{"compound": "Rh3H8", "space_group": "Pm-3m", "method": "derived from r2SCAN and from the RPA on formation and cohesion (on PBE's orbitals)", "formation-energy correction from the random phase approximation [eV per atom]": 0.14}
{"compound": "monoclinic Mn2Sr4O7", "space_group": "C2/m, monoclinic", "method": "r2SCAN+U", "formation energy from the elements [eV per atom]": -2.76}
{"compound": "PbBeO2", "space_group": "P3121", "method": "r2SCANh", "theoretical Eg [eV]": 2.62}
{"compound": "monoclinic Cr3Li5O8", "space_group": "C2, monoclinic", "method": "r2SCAN meta-GGA", "magnetic moment [μB per atom]": 0.44}
{"compound": "Mn4SiSe2", "space_group": "I4/mmm", "method": "r2SCAN meta-GGA", "V/N [A^3/atom]": 21.2}
{"compound": "Al3SbSe4", "space_group": "C2/m", "method": "r2SCAN+rVV10", "calculated density [g/cc]": 3.76, "cohesive energy Ec [eV per atom]": 3.91}
{"compound": "La2TeI4", "space_group": "C2/m", "method": "r2SCAN+rVV10", "V/N [A^3/atom]": 37.5}
{"compound": "cubic Os4LaAs12", "space_group": "Im-3, cubic", "method": "r2SCAN meta-GGA", "formation energy from the elements [eV per atom]": -0.44}
{"compound": "LiBrF4", "space_group": "P42/m", "method": "r2SCAN meta-GGA", "V/N [A^3/atom]": 15.2}
{"compound": "orthorhombic AgCs2Cl4", "space_group": "Cmce, orthorhombic", "method": "HSEsol", "theoretical Eg [eV]": 1.30}
{"compound": "trigonal AlK3As2O6", "space_group": "P-3m1, trigonal", "method": "r2SCAN meta-GGA", "V/N [A^3/atom]": 14.9}
{"compound": "trigonal PtLa2O2", "space_group": "P-3m1, trigonal", "method": "HSE06 hybrid DFT", "V/N [A^3/atom]": 20.1}